DFT-r2SCAN predicts that chalcopyrite zinc tin nitride (at 7.5 GPa) has a lowest optical phonon at the zone centre (negative if imaginary) of 139.5 cm⁻¹.
DFT-r2SCAN predicts that ZnPb$_{3}$Se$_{2}$Te$_{2}$ (space group R3m, No. 160) has a volume of 30.5 Å³/atom.